First-principles data

Compound	System	Theory	Remark	(+1/0) charge transition level above the VBM of amorphous InGaZn4O7 [eV]
vacant O site near the boundary between non-crystalline Al2O3 and non-crystalline InGaZn4O7	6.4 Å into the amorphous InGaZn4O7 from interface 1	HSE06 hybrid DFT	one site in one model; a metastable level; the glass itself may hold the carrier; this method missed its lab check	1.79